When a vacancy of B next to interstitial H in cubic BAs [F-43m] (charge 0, C3v symmetry) is calculated with PBEsol at r2SCAN's lattice, the H–As bond length at the defect (64-site supercell, single k-point) is 1.540 angstrom.